Calculated properties

Task: estimate the transition-state theory on rev-vdW-DF2//r2SCAN+rVV10 result for the reaction O-Ru(C5H5)* + H2 → O-RuH* + CpH (co-reactant's ligand exchange; following O-H* + RuCp2 → O-Ru(C5H5)* + CpH; the grafted Ru is bonded to one O and one OH of the surface) on α-cristobalite SiO2(101) with 4.9 single silanols per nm² (1.63 nm² cell) (remark: r2SCAN+rVV10 missed its lab check on barriers; a spin crossing wasn't calculated; the products lie above the transition state).
Answer: decadic logarithm of the rate per available site in 1/s, from the gas phase over the barrier, at 1 Torr and 100 °C -12.9, decadic logarithm of the rate per available site in 1/s, from the gas phase over the barrier, at 1 Torr and 200 °C -9.5, decadic logarithm of the rate per available site in 1/s, from the gas phase over the barrier, at 1 Torr and 300 °C -7.2, decadic logarithm of the rate per available site in 1/s, from the gas phase over the barrier, at 1 Torr and 400 °C -5.7, log k (base 10, s⁻¹) referenced to the adsorbed state, T = 100 °C -7.2 and log k (base 10, s⁻¹) referenced to the adsorbed state, T = 200 °C -3.0

Q: What does transition-state theory on r2SCAN+rVV10 give for the reaction SiHCl3(g) → SiHCl2* + Cl* (dissociative adsorption) at the two atoms of the upper terrace's last dimer (bare Si and bare Si) on otherwise H-covered Si(001)-2×1 with rebonded SB steps (4.73 nm² cell) (remark: this method missed its lab check on barriers; a bare dimer is flat rather than buckled in some state)?
A: The decadic logarithm of the rate per available site in 1/s, from the gas phase over the barrier, at 1 Torr and 400 °C is 1.2, the decadic logarithm of the rate per available site in 1/s, from the gas phase over the barrier, at 1 Torr and 600 °C is 1.2, the decadic logarithm of the rate per available site in 1/s, from the gas phase over the barrier, at 1 Torr and 800 °C is 1.3, the decadic logarithm of the rate per available site in 1/s, from the gas phase over the barrier, at 1 Torr and 1000 °C is 1.4, the log k (base 10, s⁻¹) referenced to the adsorbed state, T = 400 °C is 9.7 and the log k (base 10, s⁻¹) referenced to the adsorbed state, T = 600 °C is 10.1.

Task: estimate the transition-state theory on rev-vdW-DF2//r2SCAN+rVV10 result for the etch step (*Ge)2(*GeH)SiH + HCl(g) → (*Ge)2SiHCl + *GeH2 (HCl breaking the Si-Ge dimer bond) on Si0.5Ge0.5(100)-(2×1) with one H per dimer atom (bonded neighbors of one Si in the initial state: H (1.49 Å), Ge (2.38 Å), Ge (2.39 Å), Ge (2.44 Å), lateral cell area 1.22 nm²) (remark: r2SCAN+rVV10 missed its lab check on barriers; one random arrangement of the alloy).
Answer: log10 of the rate in s⁻¹ at which a free site reacts over the barrier with the gas at 1 Torr, 25 °C -14.7, log10 of the rate in s⁻¹ at which a free site reacts over the barrier with the gas at 1 Torr, 250 °C -7.0, log10 of the rate in s⁻¹ at which a free site reacts over the barrier with the gas at 1 Torr, 600 °C -2.8 and common logarithm of the elementary-step rate constant in s⁻¹ at 25 °C, referenced to the adsorbed state -8.3